[optB88-vdW//rev-vdW-DF2] CH3OH* → CH3O* + H* on the Si-terminated (10-11) surface of hexagonal MoSi2 (remark: not checked against measurements): reaction energy at infinite separation of the adsorbed species = -1.25 eV
[DFT-r2SCAN] a-InGaZnO4 obtained at a quenching rate of 3 K ps⁻¹, O atom (bonded to 1 In and 2 Ga at 1.82 to 2.09 Å), pristine, quenched model 4 (remark: such values missed their lab check; a learned potential made the glass): ¹⁷O quadrupolar coupling constant C_Q = 5.75 MHz, electric field gradient asymmetry parameter = 0.42
[DFT-PBEsol] layered hexagonal (held flat) GaN with Ca on 8.33% of the cation sites and Si on 8.33% of the cation sites, stress-free, one quasi-random Ga40Ca4Si4N48 cell (remark: not checked against measurements): cell length a = 3.368 angstrom, lattice parameter c = 4.578 angstrom
[optB88-vdW//rev-vdW-DF2] CH2CH(C)O* dissociation to CHCH(C)O* + H* at the (111) surface of molybdenum (remark: not checked against measurements): reaction energy at infinite separation of the adsorbed species = -0.38 eV
[DFT-r2SCAN] interstitial H in amorphous In-Ga-Zn-O with an In:Ga:Zn atomic ratio of 1:4:1, charge -1, hydroxyl O bonded to Ga at 1.90 and 2.00 Å, next O at 2.15 Å from H (remark: a learned potential made the glass; this method's wavenumbers just missed their lab check): ν_O-H (harmonic) = 3741 cm⁻¹, d(O–H) = 0.963 angstrom, q_Bader(H) = 0.58 e
[PBE0-D3(BJ)/SMD//B3LYP-D4 with no outer waters] aqueous conversion of [NiCl2(OH)(H2O)3]⁻ (octahedral, triplet) to [NiCl2(OH)(H2O)2]⁻ (square pyramidal, triplet), liquid water as the balancing species (remark: not checked against measurements): Gibbs energy change under standard-state conditions at 25 °C = 0.1 kJ mol⁻¹
[LAK on r2SCAN geometries] C2/m β-Ga2O3 with 4.17% Tl-for-Ga substitution (1.6×10²¹ dopants per cm³), periodic array of neutral dopants, site beside 6 O, at the undoped r2SCAN lattice, site symmetry m, no spin-orbit coupling (remark: not checked against measurements): doped-to-undoped conduction band velocity ratio at the filling level for one electron per dopant, corrected for supercell band folding = 0.90, spectral weight retained by the unfolded CB at the energy that one electron per dopant would fill it to = 71 %, projection of the conduction band onto Tl atoms at the Fermi energy for one electron per dopant atom = 23 %, contribution of the replaced host atom to the conduction band before doping, at the Fermi level for one electron per dopant = 2.1 %
[r2SCAN+rVV10] Cl-passivated Si(100)-2×1 with each dimer atom bonded to one Cl, reaction Si2H6 → SiH2(SiH3)* + H* (opening one of the surface's Si-Si bonds), 1.18 nm² supercell: Si-Si separation at the saddle point (bond formed in the reaction) = 2.60 angstrom, d_TS(H–Si) of the bond formed in the reaction = 2.02 angstrom, d_TS(Si–H) of the bond cleaved in the reaction = 1.85 angstrom, interatomic Si–Si distance at the TS for a bond that breaks = 2.91 angstrom, lower limit on the imaginary-mode wavenumber at the TS = 894 cm⁻¹